formula, symmetry, functional, computed Kane energy of the transition across the least direct gap [eV]
Sn6SiO8, F-43m, r2SCAN meta-GGA, 0.01